Within HSE06 ΔSCF on r2SCAN geometries, an O atom (of a hydroxyl; neighbours Zn at 2.08 Å (which has 4 O), In at 2.22 Å (6 O), In at 2.25 Å (6 O); H at 0.971 Å; 0.97 Å from the defect) at interstitial H (charge +1; as a hydroxyl; nearest metals In at 2.7 Å, Zn at 2.8 Å, In at 2.8 Å, In at 3.1 Å and In at 3.1 Å) in amorphous InGaZnO4 (cooled at 270 K/ps) (remark: a learned potential made the glass; includes a lasting rearrangement of the glass; without the cell's charged background, about 0.2 eV higher per unit of positive charge) is found to have an O 1s core-level shift (CLS) from the mean O binding energy in the pristine film of 1.51 eV.

An O atom (bonded to C, and to Ge of the surface) of intact adsorbed HCOOH on Ge(100)-p(2×2) (clean, buckled dimers) (coverage 0.78 per nm²) was studied in r2SCAN ΔSCF on r2SCAN+rVV10 geometries (remark: not checked against measurements; less sure, as electrons probably drifted into a level that the hole pulls down), where its EB(O 1s) − EB(O 1s, O bonded to C in HCOOH gas) equals -0.88 eV and its O 1s core-level shift minus its initial-state part, relative to O bonded to C in gas-phase HCOOH equals -2.92 eV.

An O atom (bonded to 2 Si at 1.62 to 1.63 Å with an angle of 132°; 7.5 Å into the amorphous SiO2 from the interface) in a stack of non-crystalline SiO2 on top of a single MoS2 monolayer was studied in HSE06 ΔSCF on HSE06+D3(BJ) geometries (remark: atoms' shifts narrowly missed their lab check; one small model of the interface), where its O 1s core-electron binding energy shift (ΔCEBE), with the a-SiO2 interior average set to zero equals 0.14 eV.

An O atom (bonded to 1 Mo at 2.02 Å and 2 Hf at 2.04 to 2.05 Å; 1.9 Å into the monoclinic HfO2(010) from the electrode's outer plane) in a stack of monoclinic HfO2(010) between Mo(110) electrodes with 5.6 more O per nm² was studied in r2SCAN ΔSCF (remark: atoms' shifts narrowly missed their lab check; one small model of the interface; the shift's zero is unsure by a few tenths of an eV), where its core-level shift (CLS) of O 1s from its mean binding energy in (010)-oriented monoclinic HfO2 between 3 and 5.5 Å from the metal equals -0.61 eV.